First-principles data

Formula; System; Method; Remark; z coordinate relative to the sheet's mid-plane [Å]
InSe monolayer, free-standing, with one top-side Se point vacancy and one V atom; adsorbed from below; r2SCAN+rVV10; this method missed its lab check; -3.06